Computed values

Q: What does r2SCAN+rVV10 give for monoclinic PtZrSe$_{3}$Te in Pm, #6 (at the lattice parameters of HfZrSe$_{3}$Te)?
A: The average nearest-neighbor distance ⟨d$_{NN}$⟩ is 2.600 Å and the Pt-site bond length averaged over the 6 nearest neighbours is 2.613 Å.

Q: What does r2SCAN give for monoclinic La$_{3}$Ru$_{2}$Ge$_{3}$ in C2/m, #12 (at the lattice parameters of La$_{3}$Ru$_{2}$Sn$_{3}$)?
A: The average nearest-neighbor distance ⟨d$_{NN}$⟩ is 2.777 Å and the avg. 1NN shell distance (Ge site) is 3.244 Å.

Q: What does r2SCAN give for orthorhombic NbV$_{2}$Ge$_{6}$ in C222, #21 (biaxially strained by -2.25% in the (010) plane, cell otherwise fixed)?
A: The average nearest-neighbor distance ⟨d$_{NN}$⟩ is 2.548 Å, the minimum first-shell distance around V is 2.532 Å and the distance from V to its farthest first-shell neighbor is 2.820 Å.

Q: What does r2SCAN+D3(BJ) give for Bi2Te3-type In$_{2}$Te$_{3}$ in R-3m, #166 (+2.25% [1-100]/[11-20] shear strain)?
A: The average nearest-neighbor distance ⟨d$_{NN}$⟩ is 2.917 Å, the minimum first-shell distance around Te is 2.868 Å and the distance from Te to its farthest first-shell neighbor is 3.176 Å.

Q: What does PBEsol give for orthorhombic ordered In$_{0.25}$Al$_{0.75}$P in Amm2, #38 (biaxially strained by +2% in the (100) plane, cell otherwise fixed)?
A: The average nearest-neighbor distance ⟨d$_{NN}$⟩ is 2.416 Å, the minimum first-shell distance around P is 2.383 Å and the distance from P to its farthest first-shell neighbor is 2.548 Å.

Task: estimate the PBEsol result for FeCo3Ni3 in P63/m (-3.6% biaxial strain in the (0001) plane, other dimensions held).
Answer: average nearest-neighbor distance ⟨d$_{NN}$⟩ 2.357 Å, minimum first-shell distance around Co 2.346 Å and distance from Co to its farthest first-shell neighbor 2.424 Å

Task: estimate the r2SCAN result for Mg4Zn3O7 in R3m (-4.5% biaxial strain in the (11-20) plane, other dimensions held).
Answer: average nearest-neighbor distance ⟨d$_{NN}$⟩ 2.014 Å, minimum first-shell distance around O 2.001 Å and distance from O to its farthest first-shell neighbor 2.096 Å

Task: estimate the r2SCAN result for trigonal Hg$_{3}$ZnS$_{2}$Se$_{2}$ in P3m1, #156 (under uniaxial strain of +1% in the [1-100] direction, other dimensions fixed).
Answer: average nearest-neighbor distance ⟨d$_{NN}$⟩ 2.533 Å, minimum first-shell distance around Zn 2.454 Å and distance from Zn to its farthest first-shell neighbor 2.505 Å

Q: What does r2SCAN+D3(BJ) give for tetragonal NbF$_{4}$ in I4/mmm, #139 (biaxially strained by +3% in the (001) plane, cell otherwise fixed)?
A: The average nearest-neighbor distance ⟨d$_{NN}$⟩ is 1.960 Å, the minimum first-shell distance around Nb is 1.867 Å and the distance from Nb to its farthest first-shell neighbor is 2.098 Å.

Task: estimate the r2SCAN result for tetragonal Ta$_{4}$Pt$_{5}$Pd in P4/mmm, #123 (at the lattice parameters of V$_{4}$Pt$_{5}$Pd).
Answer: average nearest-neighbor distance ⟨d$_{NN}$⟩ 2.696 Å and Ta-site bond length averaged over the 12 nearest neighbours 2.723 Å

Task: estimate the r2SCAN result for orthorhombic NbIrSi in Imma, #74 (at the lattice parameters of NbNiSi).
Answer: average nearest-neighbor distance ⟨d$_{NN}$⟩ 2.513 Å and Ir-site bond length averaged over the 6 nearest neighbours 2.387 Å

Q: What does r2SCAN give for monoclinic Y$_{5}$Ga$_{4}$ in C2/m, #12 (at the lattice parameters of La$_{5}$Ga$_{4}$)?
A: The average nearest-neighbor distance ⟨d$_{NN}$⟩ is 2.991 Å and the avg. 1NN shell distance (Y site) is 3.463 Å.

Q: What does r2SCAN give for orthorhombic TiMnV$_{4}$Mo$_{2}$ in Pmmn, #59 (biaxially strained by -2.4% in the (001) plane, cell otherwise fixed)?
A: The average nearest-neighbor distance ⟨d$_{NN}$⟩ is 2.507 Å, the minimum first-shell distance around Ti is 2.597 Å and the distance from Ti to its farthest first-shell neighbor is 3.057 Å.

Task: estimate the r2SCAN result for FeCoNi2 in I4/mmm (+2.4% biaxial strain in the (001) plane, other dimensions held).
Answer: average nearest-neighbor distance ⟨d$_{NN}$⟩ 2.521 Å, minimum first-shell distance around Ni 2.521 Å and distance from Ni to its farthest first-shell neighbor 2.527 Å

Task: estimate the PBEsol result for Mo2AlN in P63/mmc (on the lattice of Mo2CrN).
Answer: average nearest-neighbor distance ⟨d$_{NN}$⟩ 2.255 Å and Al-site bond length averaged over the 12 nearest neighbours 2.776 Å

Task: estimate the r2SCAN result for Co2PtTiSi2 in P-4m2 (on the lattice of Co2PtNiSi2).
Answer: average nearest-neighbor distance ⟨d$_{NN}$⟩ 2.305 Å and Ti-site bond length averaged over the 4 nearest neighbours 2.368 Å

Q: What does r2SCAN give for FeSbSe in P21/c (+2.4% biaxial strain in the (001) plane, other dimensions held)?
A: The average nearest-neighbor distance ⟨d$_{NN}$⟩ is 2.427 Å, the minimum first-shell distance around Fe is 2.347 Å and the distance from Fe to its farthest first-shell neighbor is 2.830 Å.

Task: estimate the PBEsol result for Pt5Al7 in Amm2 (on the lattice of Ag5Al7).
Answer: average nearest-neighbor distance ⟨d$_{NN}$⟩ 2.550 Å and Pt-site bond length averaged over the 12 nearest neighbours 2.865 Å

Task: estimate the HSE06+D3 result for LiO2Br in P42/ncm (+2.4% biaxial strain in the (001) plane, other dimensions held).
Answer: average nearest-neighbor distance ⟨d$_{NN}$⟩ 1.797 Å, minimum first-shell distance around Li 2.000 Å and distance from Li to its farthest first-shell neighbor 2.000 Å

Task: estimate the r2SCAN result for orthorhombic TiBi$_{2}$Sb in Cmc2$_{1}$, #36 (at the lattice parameters of HfBi$_{2}$Sb).
Answer: average nearest-neighbor distance ⟨d$_{NN}$⟩ 3.017 Å and Ti-site bond length averaged over the 9 nearest neighbours 3.084 Å

Q: What does r2SCAN+D3(BJ) give for monoclinic ZrSnPtSe$_{3}$Te$_{3}$ in Cm, #8 (biaxially strained by +2.4% in the (100) plane, cell otherwise fixed)?
A: The average nearest-neighbor distance ⟨d$_{NN}$⟩ is 2.711 Å, the minimum first-shell distance around Pt is 2.537 Å and the distance from Pt to its farthest first-shell neighbor is 2.688 Å.

Q: What does HSE06 give for 15R-ZnS (under uniaxial strain of +1.5% in the [0001] direction, other dimensions fixed)?
A: The average nearest-neighbor distance ⟨d$_{NN}$⟩ is 2.357 Å, the minimum first-shell distance around Zn is 2.356 Å and the distance from Zn to its farthest first-shell neighbor is 2.373 Å.

Q: What does r2SCAN give for GaAl4P4As in R3m (+3.6% shear strain between [0001] and [11-20])?
A: The average nearest-neighbor distance ⟨d$_{NN}$⟩ is 2.371 Å, the minimum first-shell distance around Ga is 2.369 Å and the distance from Ga to its farthest first-shell neighbor is 2.391 Å.

Q: What does HSE06 give for LaBiCu2O4 in P-3m1 (on the lattice of LaYCu2O4)?
A: The average nearest-neighbor distance ⟨d$_{NN}$⟩ is 1.940 Å and the Bi-site bond length averaged over the 6 nearest neighbours is 2.367 Å.

Q: What does r2SCAN give for orthorhombic HfRh in Pmma, #51 (at the lattice parameters of NbRh)?
A: The average nearest-neighbor distance ⟨d$_{NN}$⟩ is 2.707 Å and the Hf-site bond length averaged over the 12 nearest neighbours is 2.834 Å.

Q: What does r2SCAN give for orthorhombic CaAg$_{5}$AlGa in Cmcm, #63 (at the lattice parameters of CaPd$_{5}$AlGa)?
A: The average nearest-neighbor distance ⟨d$_{NN}$⟩ is 2.705 Å and the avg. 1NN shell distance (Ag site) is 2.875 Å.

Q: What does r2SCAN give for orthorhombic V$_{4}$Al in Fmmm, #69 (at the lattice parameters of Nb$_{4}$Al)?
A: The average nearest-neighbor distance ⟨d$_{NN}$⟩ is 2.733 Å and the V-site bond length averaged over the 14 nearest neighbours is 3.004 Å.

Task: estimate the r2SCAN result for monoclinic In$_{3}$Ga$_{2}$AlP$_{6}$ in Pm, #6 (+4.5% [010]/[100] shear strain).
Answer: average nearest-neighbor distance ⟨d$_{NN}$⟩ 2.401 Å, minimum first-shell distance around Al 2.350 Å and distance from Al to its farthest first-shell neighbor 2.427 Å

Q: What does r2SCAN give for tetragonal Zn$_{3}$Lu$_{4}$Ga in P4/mmm, #123 (at the lattice parameters of Mg$_{3}$Lu$_{4}$Ga)?
A: The average nearest-neighbor distance ⟨d$_{NN}$⟩ is 3.159 Å and the avg. 1NN shell distance (Zn site) is 3.322 Å.

Q: What does r2SCAN+rVV10 give for trigonal SnIn$_{4}$Te$_{7}$ in P-3m1, #164 (at the lattice parameters of SnSb$_{4}$Te$_{7}$)?
A: The average nearest-neighbor distance ⟨d$_{NN}$⟩ is 2.970 Å and the In-site bond length averaged over the 6 nearest neighbours is 3.046 Å.

Q: What does rVV10 give for monoclinic CrSeBr in C2/m, #12 (↑↑↓ spin order)?
A: The average nearest-neighbor distance ⟨d$_{NN}$⟩ is 2.547 Å.

Q: What does HSE06 give for cubic Ba$_{6}$ZrO$_{8}$ in Fm-3m, #225 (+6.75% [110]/[001] shear strain)?
A: The average nearest-neighbor distance ⟨d$_{NN}$⟩ is 2.431 Å, the minimum first-shell distance around Zr is 2.154 Å and the distance from Zr to its farthest first-shell neighbor is 2.155 Å.